Simulation summary

[r2SCAN+U] Ag5Mn2F12 in C2/m: pressure coefficient of the band gap dE_g/dP = -17.2 meV/GPa, calculated V(dE_g/dV) = 0.89 eV, calculated hydrostatic deformation potential of the lowest direct gap (dE/d ln V) = 1.87 eV, fractional change in magnetic moment per fractional change in volume = -0.04, bulk modulus (K) = 51.6 GPa
[r2SCAN+rVV10] Ba3ScP3 in P21/c: pressure coefficient of the band gap dE_g/dP = -17.2 meV/GPa, calculated V(dE_g/dV) = 0.67 eV, calculated hydrostatic deformation potential of the lowest direct gap (dE/d ln V) = 0.71 eV, bulk modulus (K) = 39.1 GPa
[r2SCAN+rVV10] C24H23BrO3 in P1, no. 1: pressure coefficient of the band gap dE_g/dP = -26.3 meV/GPa, calculated V(dE_g/dV) = 0.30 eV, calculated hydrostatic deformation potential of the lowest direct gap (dE/d ln V) = -0.13 eV, bulk modulus (K) = 11.2 GPa
[r2SCAN+rVV10] H10B2N2 in Pc, no. 7: pressure coefficient of the band gap dE_g/dP = -7.8 meV/GPa, calculated V(dE_g/dV) = 0.13 eV, calculated hydrostatic deformation potential of the lowest direct gap (dE/d ln V) = 0.10 eV, bulk modulus (K) = 16.6 GPa
[r2SCAN+rVV10] LiCl5 in Cm, no. 8: pressure coefficient of the band gap dE_g/dP = -154 meV/GPa, calculated V(dE_g/dV) = 1.76 eV, calculated hydrostatic deformation potential of the lowest direct gap (dE/d ln V) = 1.29 eV, bulk modulus (K) = 11.4 GPa
[r2SCAN meta-GGA] MgTiIrAl in F-43m: pressure coefficient of the band gap dE_g/dP = 1.3 meV/GPa, calculated V(dE_g/dV) = -0.21 eV, calculated hydrostatic deformation potential of the lowest direct gap (dE/d ln V) = -1.90 eV, bulk modulus (K) = 161 GPa
[r2SCAN meta-GGA] CrO(SeO4) in P-1, no. 2: pressure coefficient of the band gap dE_g/dP = -21.7 meV/GPa, calculated V(dE_g/dV) = 1.33 eV, calculated hydrostatic deformation potential of the lowest direct gap (dE/d ln V) = 1.40 eV, fractional change in magnetic moment per fractional change in volume = 0.14, bulk modulus (K) = 61.5 GPa
[r2SCAN+rVV10] Ba4Au2AsP in P2/m: pressure coefficient of the band gap dE_g/dP = 9.8 meV/GPa, calculated V(dE_g/dV) = -0.28 eV, calculated hydrostatic deformation potential of the lowest direct gap (dE/d ln V) = -0.20 eV, bulk modulus (K) = 28.9 GPa
[r2SCAN meta-GGA] chlorspodiosite (Ca2(PO4)Cl): pressure coefficient of the band gap dE_g/dP = 33.9 meV/GPa, calculated V(dE_g/dV) = -2.41 eV, calculated hydrostatic deformation potential of the lowest direct gap (dE/d ln V) = -2.86 eV, bulk modulus (K) = 71.1 GPa
[r2SCAN meta-GGA] Ba2YAg5S6 in C2/m, no. 12: pressure coefficient of the band gap dE_g/dP = -38.1 meV/GPa, calculated V(dE_g/dV) = 2.16 eV, bulk modulus (K) = 56.7 GPa
[r2SCAN+rVV10] MgInF3 in C2/m, no. 12: pressure coefficient of the band gap dE_g/dP = -178 meV/GPa, calculated V(dE_g/dV) = 3.63 eV, calculated hydrostatic deformation potential of the lowest direct gap (dE/d ln V) = 1.05 eV, bulk modulus (K) = 20.4 GPa
[r2SCAN+U] MgZnNiF6 in P-31c, no. 163: pressure coefficient of the band gap dE_g/dP = 13.3 meV/GPa, calculated V(dE_g/dV) = -1.46 eV, calculated hydrostatic deformation potential of the lowest direct gap (dE/d ln V) = -1.41 eV, fractional change in magnetic moment per fractional change in volume = -0.02, bulk modulus (K) = 110 GPa
[r2SCAN+rVV10] C10H7NS in P-1, no. 2: pressure coefficient of the band gap dE_g/dP = -66.9 meV/GPa, calculated V(dE_g/dV) = 0.69 eV, calculated hydrostatic deformation potential of the lowest direct gap (dE/d ln V) = 0.65 eV, bulk modulus (K) = 10.3 GPa
[r2SCAN meta-GGA] La7Ta3W4O30 in P-1: pressure coefficient of the band gap dE_g/dP = 9.9 meV/GPa, calculated V(dE_g/dV) = -1.22 eV, bulk modulus (K) = 123 GPa
[r2SCAN+U+rVV10] MgNi3F8 in R-3m, no. 166: pressure coefficient of the band gap dE_g/dP = -15.3 meV/GPa, calculated V(dE_g/dV) = 0.64 eV, calculated hydrostatic deformation potential of the lowest direct gap (dE/d ln V) = -0.12 eV, fractional change in magnetic moment per fractional change in volume = 0.00, bulk modulus (K) = 41.8 GPa
[r2SCAN meta-GGA] CuPtGaO4 in Imma, no. 74: pressure coefficient of the band gap dE_g/dP = 5.7 meV/GPa, calculated V(dE_g/dV) = -0.99 eV, calculated hydrostatic deformation potential of the lowest direct gap (dE/d ln V) = -1.59 eV, bulk modulus (K) = 173 GPa
[r2SCAN meta-GGA] Na2Ba2SrAl4F20 in P21/c, no. 14: pressure coefficient of the band gap dE_g/dP = 82.7 meV/GPa, calculated V(dE_g/dV) = -5.57 eV, calculated hydrostatic deformation potential of the lowest direct gap (dE/d ln V) = -5.57 eV, bulk modulus (K) = 67.3 GPa
[r2SCAN meta-GGA] Ba2V2O7 in P-1, no. 2: pressure coefficient of the band gap dE_g/dP = 24.1 meV/GPa, calculated V(dE_g/dV) = -1.48 eV, calculated hydrostatic deformation potential of the lowest direct gap (dE/d ln V) = -1.66 eV, bulk modulus (K) = 61.4 GPa
[r2SCAN+U] SrLaMnNbO6 in Pc, no. 7: pressure coefficient of the band gap dE_g/dP = -48.3 meV/GPa, calculated V(dE_g/dV) = 7.08 eV, calculated hydrostatic deformation potential of the lowest direct gap (dE/d ln V) = 7.06 eV, fractional change in magnetic moment per fractional change in volume = 0.10, bulk modulus (K) = 147 GPa
[r2SCAN meta-GGA] BaCuTe2O7 in Ama2, no. 40: pressure coefficient of the band gap dE_g/dP = 11.4 meV/GPa, calculated V(dE_g/dV) = -0.91 eV, calculated hydrostatic deformation potential of the lowest direct gap (dE/d ln V) = -1.11 eV, fractional change in magnetic moment per fractional change in volume = 0.00, bulk modulus (K) = 79.5 GPa
[r2SCAN meta-GGA] Li6ZnO4 in P42/nmc, no. 137: pressure coefficient of the band gap dE_g/dP = 52.5 meV/GPa, calculated V(dE_g/dV) = -4.99 eV, calculated hydrostatic deformation potential of the lowest direct gap (dE/d ln V) = -4.99 eV, bulk modulus (K) = 95.0 GPa
[r2SCAN meta-GGA] Li2Sn(OH)6 in P21/c, no. 14: pressure coefficient of the band gap dE_g/dP = 75.2 meV/GPa, calculated V(dE_g/dV) = -3.47 eV, calculated hydrostatic deformation potential of the lowest direct gap (dE/d ln V) = -3.47 eV, bulk modulus (K) = 46.1 GPa
[r2SCAN+rVV10] K4AuBr3 in Cmmm: pressure coefficient of the band gap dE_g/dP = 4.5 meV/GPa, calculated V(dE_g/dV) = -0.08 eV, calculated hydrostatic deformation potential of the lowest direct gap (dE/d ln V) = -0.08 eV, bulk modulus (K) = 16.9 GPa
[r2SCAN+rVV10] C18H38Cl4CrO4Zn2 in P-1: pressure coefficient of the band gap dE_g/dP = -90.9 meV/GPa, calculated V(dE_g/dV) = 1.10 eV, calculated hydrostatic deformation potential of the lowest direct gap (dE/d ln V) = 1.02 eV, fractional change in magnetic moment per fractional change in volume = 0.05, bulk modulus (K) = 12.1 GPa
[r2SCAN meta-GGA] Rb2Hf3OF12 in R-3m, no. 166: pressure coefficient of the band gap dE_g/dP = 42.4 meV/GPa, calculated V(dE_g/dV) = -2.51 eV, calculated hydrostatic deformation potential of the lowest direct gap (dE/d ln V) = -2.57 eV, bulk modulus (K) = 59.2 GPa
[r2SCAN+rVV10] HgP2 in P63/mmc, no. 194: pressure coefficient of the band gap dE_g/dP = 5.8 meV/GPa, calculated V(dE_g/dV) = -0.16 eV, calculated hydrostatic deformation potential of the lowest direct gap (dE/d ln V) = 2.16 eV, bulk modulus (K) = 27.1 GPa
[r2SCAN meta-GGA] Ca2ZnIrO6 in C2/m, no. 12: pressure coefficient of the band gap dE_g/dP = -7.4 meV/GPa, calculated V(dE_g/dV) = 1.10 eV, calculated hydrostatic deformation potential of the lowest direct gap (dE/d ln V) = 0.84 eV, fractional change in magnetic moment per fractional change in volume = 0.15, bulk modulus (K) = 150 GPa
[r2SCAN+rVV10] C7H11NO3S in Cc, no. 9: pressure coefficient of the band gap dE_g/dP = 98.9 meV/GPa, calculated V(dE_g/dV) = -1.52 eV, calculated hydrostatic deformation potential of the lowest direct gap (dE/d ln V) = -1.89 eV, bulk modulus (K) = 15.4 GPa
[r2SCAN+U] Na2Ti3Cl8 in C2/m: pressure coefficient of the band gap dE_g/dP = -86.6 meV/GPa, calculated V(dE_g/dV) = 2.14 eV, calculated hydrostatic deformation potential of the lowest direct gap (dE/d ln V) = 1.89 eV, fractional change in magnetic moment per fractional change in volume = 0.09, bulk modulus (K) = 24.7 GPa
[r2SCAN+U] Fe2Ti3Nb(PO4)6 in P1, no. 1: pressure coefficient of the band gap dE_g/dP = 6.0 meV/GPa, calculated V(dE_g/dV) = -0.81 eV, calculated hydrostatic deformation potential of the lowest direct gap (dE/d ln V) = -0.76 eV, fractional change in magnetic moment per fractional change in volume = 0.08, bulk modulus (K) = 135 GPa
[r2SCAN+rVV10] Bi2AuF12 in P-1, no. 2: pressure coefficient of the band gap dE_g/dP = -58.8 meV/GPa, calculated V(dE_g/dV) = 1.09 eV, calculated hydrostatic deformation potential of the lowest direct gap (dE/d ln V) = 0.89 eV, fractional change in magnetic moment per fractional change in volume = -0.20, bulk modulus (K) = 18.6 GPa
[r2SCAN meta-GGA] glaserite-type Rb3NaRu2O8: pressure coefficient of the band gap dE_g/dP = -9.3 meV/GPa, calculated V(dE_g/dV) = 0.27 eV, calculated hydrostatic deformation potential of the lowest direct gap (dE/d ln V) = 0.29 eV, fractional change in magnetic moment per fractional change in volume = 0.05, bulk modulus (K) = 29.4 GPa